DFT (r2SCAN) run on Sc4Ti4N7 (space group R3m), Cu at infinite dilution finished: dilute heat of solution of Cu = 3.21 eV, solution energy of Cu at the solubility limit = 3.28 eV, misfit volume of Cu = 11.8 Å³, ΔH_sol(saturation) − ΔH_sol(elemental reference) = 0.07 eV
DFT (r2SCAN) run on CuGaSi2O6 (space group C2/c) finished: ΔHf = -2.33 eV per atom
DFT (r2SCAN) run on Sr2Ac4O5S3 (space group R-3m) finished: magnetization M = 0.00 Bohr magnetons per atom
r2SCAN+rVV10 run on CaMgCdTe3 (space group Cc), (010)-oriented surface finished: surface energy σ = 0.39 J/m^2
hybrid DFT (HSE06) run on AlTiO2(AsO4) (space group C2) finished: calculated min. direct gap = 4.71 eV, calculated band gap including spin-orbit coupling = 4.65 eV, mass density = 3.57 g cm⁻³, energy above the lowest-energy combination of other phases = 56 meV atom⁻¹
r2SCAN+rVV10 run on Cs2AgAsTe4 (space group Fddd) finished: magnetization M = 0.00 Bohr magnetons per atom
DFT (r2SCAN) run on Ti26Ta3Nb3N32 (space group R3m) finished: atomic volume = 9.7 Å³ per atom
DFT (r2SCAN) run on ThTc2B2 (space group Fddd) (remark: the magnetic order is undecided) finished: maximum local magnetic moment = 0.20 μB, saturation magnetisation μ_0M_s = 0.08 T, abs(P(EF)) = 23 %, magnetic energy difference ΔE = E_other − EFM (lowest-energy other order) = 2 meV per magnetic atom